Q: What does rVV10 give for HfWSe2Te2 (space group P3m1)?
A: The enthalpy of formation is -0.47 eV/atom.

Task: estimate the WC result for Ag2CuTaTe4 (space group P-42m) (remark: doubtful: it includes the strain energy of another functional's geometry).
Answer: enthalpy of formation -0.18 eV/atom

Q: What does r²SCAN give for V2GeC MAX phase?
A: The enthalpy of formation is -0.57 eV/atom.

Task: estimate the r2SCAN+D4 result for monoclinic SbAsP2 (space group Cm).
Answer: enthalpy of formation 0.11 eV/atom

Task: estimate the GGA-PBEsol result for monoclinic ordered InTe0.25S0.75 (space group Pm).
Answer: enthalpy of formation -0.44 eV/atom

Task: estimate the r²SCAN result for hexagonal InZnTi4P2 (space group P-6m2).
Answer: enthalpy of formation -0.72 eV/atom

Task: estimate the WC result for orthorhombic AlGa2PSb2 (space group Imm2).
Answer: enthalpy of formation -0.22 eV/atom

Q: What does DFT-LDA give for Ag2GeSTe2 (space group Cmc21)?
A: The enthalpy of formation is -0.01 eV/atom.

Q: What does DFT-LDA give for rhombohedral ZrLi2I6 (space group R-3)?
A: The enthalpy of formation is -1.57 eV/atom.

Q: What does optB86b-vdW give for V4AuAlC2 (space group P-6m2)?
A: The enthalpy of formation is -0.50 eV/atom.

Task: estimate the r²SCAN result for hexagonal IrPdGe (space group P63mc).
Answer: enthalpy of formation -0.28 eV/atom

Task: estimate the HSE result for YSb (space group P63/mmc) (remark: doubtful: it includes the strain energy of another functional's geometry).
Answer: enthalpy of formation -1.19 eV/atom
In the lab, YSb (NaCl type, Fm-3m) shows a formation enthalpy of -1.15 eV/atom.

Q: What does r2SCAN+rVV10 give for tetragonal ZrKCs2OH5 (space group I4mm)?
A: The enthalpy of formation is -0.81 eV/atom.

Q: What does PET-OMat-S (machine-learned potential) give for tetragonal Ta7Ni (space group P4/mmm)?
A: The enthalpy of formation is 0.01 eV/atom.

Task: estimate the r²SCAN result for orthorhombic ordered TiSi0.75Ge0.25 (space group Cmmm).
Answer: enthalpy of formation -0.51 eV/atom

Task: estimate the PET-MAD-S 1.6 (machine-learned potential) result for K2NaLiSe2 (space group P-4m2).
Answer: enthalpy of formation -1.35 eV/atom